Simulation summary

r2SCAN+rVV10 predicts that the rhombohedral SrZrN₂(101̄4)/tetragonal MnF₂(110) interface has a work of separation of 1.34 J/m², a shortest distance across of 2.10 Å and an interface dipole of -2.93 eV. r2SCAN+rVV10 predicts that the tetragonal YSi₂(001)/bcc Na(100) interface has a work of separation of 0.973 J/m², a shortest distance across of 2.79 Å and a contact potential of 1.84 eV. r2SCAN+rVV10 gives the tetragonal HgCdTe₂(100) [zincblende (110)]/cubic Si(100) interface, lattice match 4 a work of separation of 1.34 J/m², a shortest distance across of 2.43 Å and an interface dipole of -0.339 eV. r2SCAN+rVV10 with HSE06 band edges predicts that Pmn21 WTe2(001) on Pnnm FeP2(010), fit 2 (remark: this method failed a lab check: a barrier's change between two metals on one substrate) has an electron barrier of 0.377 eV and a hole barrier of 1.24 eV. r2SCAN+rVV10 predicts that the cubic GaP(100)/cubic LaN(100) interface, lattice match 2 has a work of separation of 2.14 J/m², a shortest distance across of 1.73 Å and an interface dipole of 3.95 eV. HSE06 with r2SCAN's spin-orbit shift predicts that the 2D heterostructure Mo₀.₇₅W₀.₂₅Te₂/MoTeS has a calculated lower sheet's gap of 1.49 eV and a calculated upper sheet's gap of 1.33 eV. r2SCAN+rVV10 predicts that 1L PdSe₂ contacted by NiTe₂ has a unrelaxed work of separation of 0.332 J/m², a spacing of 3.09 Å, a work function of the contact of 4.66 eV and a change of vacuum level on adding the sheet of 0.0616 eV. r2SCAN with HSE06 band edges predicts that AuNi deposited on Al₂O₃ (remark: a learned potential made the glass; doubtful) has a hole barrier of 3.52 eV. r2SCAN+rVV10 predicts that Fm-3m TiN(100) on P21/c ZrO2(110) has a shortest distance across of 2.01 Å and an interface dipole of 0.218 eV. r2SCAN+rVV10 with HSE06 band edges gives CdCl2 on PtSSe (remark: this method failed a lab check: barrier for holes) a hole barrier from the lower sheet into the upper of 2.93 eV. r2SCAN+rVV10 gives the orthorhombic PbO(100)/hexagonal AgCoO₂(0001) interface a work of separation of 1.06 J/m², a shortest distance across of 2.50 Å and an interface dipole of -1.18 eV. r2SCAN+rVV10 gives the bcc Na(110)/fcc Ni(110) interface a work of separation of 1.58 J/m², a shortest distance across of 2.75 Å and a contact potential of -1.42 eV. r2SCAN+rVV10 gives P63/mmc Zr(0001) on P21/c LaTaO4(100) a shortest distance across of 2.15 Å and an interface dipole of 2.06 eV. HSE06 with spin–orbit coupling gives GaAs/In0.125Ga0.875As0.375P0.625 on GaAs(001) an electron barrier from the first layer into the second of 0.199 eV, a hole barrier from the first layer into the second of 0.201 eV, a calculated first layer's gap of 1.30 eV and a calculated second layer's gap of 1.70 eV. r2SCAN gives B27-TiB a density of 4.60 g/cm³, an energy above competing phases of -19 meV/atom, a cohesive energy of 6.33 eV/atom and a states at Fermi level of 0.45 per eV per atom. Measurements on it find a density of 4.57 g/cm³ and a cohesive energy of 279 kcal/mol (298 K). r2SCAN+rVV10 gives R-3m Bi2Te2S(0001) on R-3m KPrO2(10-14), fit 2 a work of separation of 0.337 J/m², a shortest distance across of 3.03 Å and an interface dipole of 0.895 eV.